r2SCAN gives monoclinic ZrGe2Si3N8 (space group Pm) (remark: doubtful: it includes the strain energy of another functional's geometry) a Ge3Si3N8–Zr3Si3N8 mixing energy (Pm endmembers as reference) of 29.57 meV per atom.